diffusion of the interstitial Cu along the Σ5 (310)[001] symmetric tilt grain boundary in rock-salt TiN was studied in GGA-PBEsol (remark: not checked against measurements), where its segregation energy from the same defect in bulk TiN (negative if bound) equals -5.97 eV.